Calculated properties

Q: What does r2SCAN+rVV10 give for C13H10CdCl2N6 in P-1?
A: The me* (9° from [101]) is 1.8 m_0, the me* at 5° from the (010) plane normal is 2.4 m_0 and the me* (19° from [10−1]) is 5.3 m_0.

Q: What does r²SCAN give for Ca2Cu2ZrS5 in C2/m?
A: The effective mass of electrons along the crystallographic b axis is 0.30 m_0, the me* (10° from [10−1]) is 0.43 m_0 and the me* (10° from [101]) is 3.3 m_0.

Task: estimate the r²SCAN result for Na2ThNpN4 in P2/m.
Answer: effective mass of electrons along the crystallographic b axis 0.84 m_0, electron m* at 4° relative to the c axis 1.4 m_0 and conduction-band effective mass 4° off the bc-plane normal 8.9 m_0

Task: estimate the r2SCAN+rVV10 result for SrInP in P3m1.
Answer: in-plane electron effective mass m*ab 0.37 m_0 and me*[001] 0.55 m_0